crystal; system; functional; remark; molecular adsorption energy (negative if bound) [eV]
amorphous SiO2 surface bearing 4.1 OH groups per nm²; "tetrakis(ethylmethylamido)hafnium adsorbed on a full inhibitor layer of bis(dimethylamino)dimethylsilane (bound by SiMe2(NMe2)2 + H* → SiC4H12N* + C2H7N; 2.1 per nm²), less one molecule per cell,, 1.45 nm² cell"; HSE06-D3(BJ)//r2SCAN+rVV10; "not checked against measurements; one patch of a glass that a learned potential made; the reference layer relaxed to a lower form; the slab has a lower form"; -1.01
amorphous Si3N4 with 4.3 NH2 and 4.3 NH per 100 Å² of surface; 1,3-diisopropylimidazol-2-ylidene adsorbed, 2.33 nm² cell; ωB97M-V//r2SCAN+rVV10; "not checked against measurements; one patch of a glass that a learned potential made; the slab has a lower form"; -1.16
clean Ru(0001) surface; "tricarbonyl(trimethylenemethane)ruthenium adsorbed on a full inhibitor layer of 3-hexyne (bound by hexyne → C6H9* + ½ H2; 3.2 per nm²), less one molecule per cell,, 1.57 nm² cell"; r2SCAN+rVV10; not checked against measurements; -0.55
clean W(110) surface; "tetrakis(tert-butoxo)hafnium adsorbed on a full inhibitor layer of trimethoxy(propyl)silane (bound by Si(nPr)(OMe)3 → SiC5H13O2* + CH2O* + ½ H2; 2.0 per nm²), less one molecule per cell,, 1.48 nm² cell"; optB88-vdW//r2SCAN+rVV10; "not checked against measurements; the reference layer relaxed to a lower form"; -1.61
amorphous Al2O3 surface bearing 7.2 OH groups per nm²; (ethylcyclopentadienyl)(pyrrolyl)ruthenium adsorbed, 1.11 nm² cell; HSE06-D3(BJ)//r2SCAN+rVV10; "not checked against measurements; one patch of a glass that a learned potential made; the slab has a lower form"; -2.07